According to r²SCAN+U, Bi3Mn2O7 in P21 has a mean Bader basin volume (Bi) of 19.7 Å³, a mean Bader basin volume (Mn) of 9.8 Å³ and a mean Bader basin volume (O) of 13.8 Å³.
At the r²SCAN level, Mo6Ta5Zr in Immm shows a mean Bader basin volume (Zr) of 13.6 Å³, a mean Bader basin volume (Ta) of 15.9 Å³ and a mean Bader basin volume (Mo) of 18.3 Å³.
At the r²SCAN level, Zn5MgSr2 in Cmcm shows a mean Bader basin volume (Sr) of 20.7 Å³, a mean Bader basin volume (Mg) of 19.0 Å³ and a mean Bader basin volume (Zn) of 24.7 Å³.
According to r²SCAN+rVV10, Sr2MgP2 in Ibam has a mean Bader basin volume (Sr) of 20.7 Å³, a mean Bader basin volume (Mg) of 6.2 Å³ and a mean Bader basin volume (P) of 42.0 Å³.
At the r²SCAN+U level, V2P2O7 in C2/m shows a mean Bader basin volume (V) of 11.0 Å³, a mean Bader basin volume (P) of 2.6 Å³ and a mean Bader basin volume (O) of 13.7 Å³.
According to r²SCAN+rVV10, CsSbSe2 in P21/c has a mean Bader basin volume (Cs) of 38.3 Å³, a mean Bader basin volume (Sb) of 27.4 Å³ and a mean Bader basin volume (Se) of 37.5 Å³.
At the r²SCAN+rVV10 level, GaCa2SrN in P4/mmm shows a mean Bader basin volume (Sr) of 20.3 Å³, a mean Bader basin volume (Ca) of 15.5 Å³, a mean Bader basin volume (Ga) of 50.0 Å³ and a mean Bader basin volume (N) of 20.8 Å³.
At the r²SCAN level, Cu2AgTeS in P21/m shows a mean Bader basin volume (Ag) of 18.6 Å³, a mean Bader basin volume (Cu) of 12.6 Å³, a mean Bader basin volume (Te) of 30.7 Å³ and a mean Bader basin volume (S) of 21.2 Å³.
At the r²SCAN level, InAu5Y4 in P4/mmm shows a mean Bader basin volume (Y) of 15.3 Å³, a mean Bader basin volume (Au) of 28.7 Å³ and a mean Bader basin volume (In) of 20.5 Å³.
According to r²SCAN, ScZrAu in Cmcm has a mean Bader basin volume (Sc) of 12.0 Å³, a mean Bader basin volume (Zr) of 20.7 Å³ and a mean Bader basin volume (Au) of 29.8 Å³.
According to r²SCAN, CaKH3 in Pnma has a mean Bader basin volume (K) of 22.6 Å³, a mean Bader basin volume (Ca) of 14.4 Å³ and a mean Bader basin volume (H) of 16.9 Å³.
According to r²SCAN, PtMgY2O6 in R3 has a mean Bader basin volume (Y) of 12.7 Å³, a mean Bader basin volume (Mg) of 4.5 Å³, a mean Bader basin volume (Pt) of 12.4 Å³ and a mean Bader basin volume (O) of 12.8 Å³.
At the r²SCAN level, Hg3Rb6F14 in P3 shows a mean Bader basin volume (Rb) of 26.6 Å³, a mean Bader basin volume (Hg) of 21.4 Å³ and a mean Bader basin volume (F) of 18.0 Å³.
According to r²SCAN, AlGa3Cu4Se8 in P1 has a mean Bader basin volume (Cu) of 15.2 Å³, a mean Bader basin volume (Ga) of 14.7 Å³, a mean Bader basin volume (Al) of 6.5 Å³ and a mean Bader basin volume (Se) of 29.6 Å³.
According to r²SCAN, Au3K4I in R-3m has a mean Bader basin volume (K) of 21.4 Å³, a mean Bader basin volume (Au) of 42.3 Å³ and a mean Bader basin volume (I) of 51.1 Å³.
According to r²SCAN, IrCo in P2/m has a mean Bader basin volume (Co) of 9.5 Å³ and a mean Bader basin volume (Ir) of 15.8 Å³.
According to r²SCAN, CsK2NpO5 in Immm has a mean Bader basin volume (Cs) of 34.9 Å³, a mean Bader basin volume (K) of 20.2 Å³, a mean Bader basin volume (Np) of 13.1 Å³ and a mean Bader basin volume (O) of 16.6 Å³.
At the r²SCAN level, Sc4PtCu2Ag in R-3m shows a mean Bader basin volume (Sc) of 11.3 Å³, a mean Bader basin volume (Pt) of 29.9 Å³, a mean Bader basin volume (Cu) of 21.1 Å³ and a mean Bader basin volume (Ag) of 26.0 Å³.
At the r²SCAN level, VMn2Rh3 in Pmmm shows a mean Bader basin volume (V) of 9.6 Å³, a mean Bader basin volume (Mn) of 10.6 Å³ and a mean Bader basin volume (Rh) of 17.2 Å³.
According to r²SCAN, Al2Pd2Ti3 in R-3m has a mean Bader basin volume (Ti) of 12.2 Å³, a mean Bader basin volume (Pd) of 24.1 Å³ and a mean Bader basin volume (Al) of 12.8 Å³.
At the r²SCAN level, Co3Mn in I4/mmm shows a mean Bader basin volume (Mn) of 10.8 Å³ and a mean Bader basin volume (Co) of 12.0 Å³.
According to r²SCAN, La6Zr8F47 in C2 has a mean Bader basin volume (La) of 18.5 Å³, a mean Bader basin volume (Zr) of 11.8 Å³ and a mean Bader basin volume (F) of 15.7 Å³.
According to r²SCAN, InBi2Na3S6 in C2/m has a mean Bader basin volume (Na) of 9.5 Å³, a mean Bader basin volume (Bi) of 21.5 Å³, a mean Bader basin volume (In) of 15.4 Å³ and a mean Bader basin volume (S) of 31.5 Å³.
According to r²SCAN, CuBaSi2 in Pmmn has a mean Bader basin volume (Ba) of 28.0 Å³, a mean Bader basin volume (Cu) of 16.4 Å³ and a mean Bader basin volume (Si) of 21.4 Å³.